With optB86b-vdW, we obtain for a 5-layer stack of BN in Ab Bc Ab Ba Ac stacking (stacking notation starts at the bottom, capitals mark anions) (remark: not checked against measurements) a lattice parameter fixed to that of the isolated monolayer of 2.510 Å, a per-interface interlayer cohesive energy of 25.51 meV Å⁻², a change in electrostatic potential from the bottom vacuum to the top vacuum of 139.0 mV and an out-of-plane 2D polarization (positive upward) of 1.231 pC/m. With LDA, we obtain for 4L MoS2 (AbA/BcB/CbC/BcB) (stacking notation starts at the bottom, capitals mark anions) (remark: not checked against measurements) a lattice parameter fixed to that of the isolated monolayer of 3.120 Å, a change in electrostatic potential from the bottom vacuum to the top vacuum of -83.8 mV and an out-of-plane 2D polarization (positive upward) of -0.742 pC/m. Calculations on a 5-layer stack of WS2 in AbA CaC AbA CaC AcA stacking (stacking notation starts at the bottom, capitals mark anions) with r2SCAN+rVV10 yield a lattice parameter fixed to that of the isolated monolayer of 3.173 Å.